Calculated properties

1. Rb2ZrI4Br2 [I4/mmm]: r²SCAN+rVV10 main component Vzz of the EFG tensor at Br 9.28 ×10²¹ V/m², asymmetry parameter of the electric field gradient at Br 0.00, absolute value of eQV_zz/h at the bromine nucleus 69.3 MHz, highest-frequency Br NQR line 34.6 MHz